DFT results

isolated Al(ads) on biaxially strained Ru(0001) (ε = −3%, compressive) / PBEsol (remark: not checked against measurements) / hopping diffusion barrier in the easiest direction 0.131 eV
single Ge adatom on Ge(100)-(2×1), with one H on each dimer atom / r2SCAN+rVV10 (remark: this method missed its lab check on barriers) / hopping diffusion barrier in the easiest direction 1.102 eV